Crystal & Symmetry & System & Theory & Ionisation energy [eV] \\
\hline
β-germanium nitride (0001) surface & P6$_3$/m & thickness t = 7.7 Å & DFT (r2SCAN) & 6.2 \\